Simulation summary

- MoIr3O8 (space group #148), V_O (q = 0) (next to 2 Ir and 1 Mo), 24-atom cell: TM density of states within about 0.4 eV of the Fermi level 0.398 states/eV per atom